First-principles data

A Ga atom (bonded to 4 O; 3.62 Å from the defect) at an O vacancy (charge +2; the missing O was bonded to 3 In and 1 Ga; nearest metals In at 2.0 Å, In at 2.2 Å, Ga at 2.4 Å, In at 2.8 Å and Zn at 3.6 Å) in amorphous InGaZnO4 of low density (4.75 g/cm³) was studied in HSE06 on r2SCAN geometries (remark: such values missed their lab check; a learned potential made the glass; includes a lasting rearrangement of the glass), where its quadrupole coupling C_Q of ⁷¹Ga equals -22.8 MHz.
the sulfur vacancy with an added oxygen atom near the interface of amorphous Al<sub>2</sub>O<sub>3</sub> deposited on monolayer MoS<sub>2</sub> (distance to interface 1 = 1.5 Å, in 1L-MoS<sub>2</sub>) was studied in r2SCAN+rVV10 (remark: one site in one model; not checked against measurements), where its binding energy (positive if bound) relative to a free O atom (charge 0 before and after) equals 7.16 eV, its binding energy (positive if bound) relative to a free O atom (Fermi level at the VBM of monolayer MoS2) equals 7.16 eV and its binding energy (positive if bound) relative to a free O atom (Fermi level at mid-gap of monolayer MoS2) equals 7.16 eV.
The band of the Si-O stretch of OH bonded to Si and Zr (one mode per cell) at the reacting site after the step O-SiMe3* + ZrCl4 → O-ZrCl3* + SiMe3Cl (earlier: SiMe3(NMe2) binds at O-H and loses NMe2 as HNMe2) on Q³ α-cristobalite SiO<sub>2</sub>(101) surface (4.9 SiOH nm⁻²) (1.6 nm² supercell) was studied in GGA-PBEsol (remark: such values missed their lab check in r2SCAN+rVV10; the product may have lower forms; less sure, as it couples to atoms that were held), where its harmonic wavenumber equals 813 cm-1.
Within ωB97X-D3(BJ), an intermediate of the gas-phase ligand exchange Ir(acac)3 + BH3 → IrH(acac)2 + BH2OC(CH3)(CHC(CH3)(O)) (singlet, with both the old and the new bonds; acac: acetylacetonate) is found to have an entropy at 298 K and 1 bar relative to the separated reactants of -142.0 J/(mol K), a Ir-B distance (additional bond between the two reactants) of 2.52 Å, a Ir-B Mayer bond order (additional bond between the two reactants) of 0.22 and a total Hirshfeld charge on the first reactant's atoms of 0.18 e.
Y<sub>Hf</sub>–W<sub>Hf</sub> in m-HfO<sub>2</sub> (charge 0, spin 1/2, about C1 symmetry, nucleus: Hf with 7 O at 2.04 to 2.23 Å, 3.4 Å from the atom with the most spin) was studied in HSE (remark: hardly checked against measurements for such a metal; the isotropic part lacks core polarization), where its isotropic ¹⁷⁷Hf hyperfine coupling a equals 26.8 MHz and its axial ¹⁷⁷Hf hyperfine coupling b (A∥ = a + 2b) equals 0.96 MHz.
Within G0W0 from r2SCAN + r2SCAN relaxation energies, Si<sub>i</sub> in MgZn<sub>3</sub>Se<sub>4</sub> (P-43m, cubic) (atomically ordered alloy) (remark: a lower state may be missing; a charge may not be stable; the host's gap may be too narrow; not converged with the cell's size; not checked against measurements) is found to have a transition level above valence band (0/-1) of 3.02 eV.
Within r2SCAN on r2SCAN+rVV10 geometries, a surface Zr atom (bonded to 6 O, and to F of the adsorbate; 1.6 Å below the adsorbate-free surface's top heavy atom) beside intact adsorbed BF3 on OH-terminated m-ZrO<sub>2</sub>(-111) (4.5 bridging OH nm⁻²) (at a coverage of 0.75/nm²) (remark: a bond of the surface opens) is found to have a Bader charge of Zr (ground state) of 2.65 e and a Bader charge of Zr (with the core hole, counting its charge) of 2.71 e.
Within PBE0-D3(BJ)//ωB97X-D3(BJ), the reactant complex of the gas-phase oxidative addition Ir(Me-amd)(CO)2 + N2H4 → Ir(Me-amd)(NH2)2(CO)2 (singlet; Me-amd: N,N'-dimethylacetamidinate) (remark: not checked against measurements) is found to have an enthalpy at 298 K relative to the separated reactants of -25.3 kJ/mol.
An O atom (bonded to 4 Zn; 2.77 Å from the defect) at an O vacancy with one H 2.9 Å away (charge -1; as H on metal; the missing O was bonded to 1 Ga and 3 Zn; the metals nearest to the vacant site are Zn at 1.7 Å, Ga at 1.7 Å, Zn at 1.7 Å, Zn at 2.6 Å and Zn at 2.9 Å) in non-crystalline In–Ga–Zn oxide with [In]:[Ga]:[Zn] = 1:3:6 was studied in r²SCAN (remark: such values missed their lab check; a learned potential made the glass; metals trap two of the electrons, and in HSE06 such forms are almost never as stable as charge +1), where its quadrupole coupling C_Q of ¹⁷O equals -2.68 MHz and its field-gradient asymmetry η equals 0.52.
One N2 molecule in vitreous Y<sub>2</sub>Si<sub>2</sub>O<sub>7</sub> (site of lowest insertion energy in one supercell, nearest atom of the unperturbed glass 2.47 Å from its center, tightest contact N–O 2.54 Å) was studied in rev-vdW-DF2 on r2SCAN+rVV10 geometries (remark: not checked against measurements; a learned potential made the glass), where its solution energy (from the free gas, negative if bound) equals 0.37 eV.
Within optB88-vdW//rev-vdW-DF2, Ti(CH<sub>3</sub>)Cl<sub>3</sub>_ads → Ti(CH<sub>2</sub>)Cl<sub>3</sub>_ads + H_ads on aluminum-terminated Al<sub>3</sub>Ti(110) (remark: the same calculation in rev-vdW-DF2 missed its lab check) is found to have an activation barrier from the adsorbed reactant of 1.31 eV and an energy of the transition state relative to the gas-phase reactant of -0.94 eV.
Within B3LYP-D4/C-PCM, the first transition state in the aqueous cleavage of the Si-Si bond of Si(SiH<sub>3</sub>)F<sub>2</sub>-SiH<sub>3</sub> (a cluster model of silicon) by water (4 further explicit waters, in pure water, associative path; at this point: Si-O forms and H transfer) is found to have a Si-Si distance (bond to the leaving group) of 2.353 Å, a magnitude of the imaginary frequency of 553 cm-1, a Si-O distance (forming bond) of 1.921 Å and an angle between the forming bond and the bond to the leaving group of 89 degrees.